According to PBEsol on HSE06 geometries, Tc on Zr's site in monoclinic ZrO2 in P21/c (charge 0, spin 3/2, about C1 symmetry, nucleus: Zr with 7 O at 2.05 to 2.26 Å, 3.19 Å from the atom with the most spin) (remark: not checked against measurements) has a quadrupole coupling eQVzz/h of ⁹¹Zr of -19.4 MHz.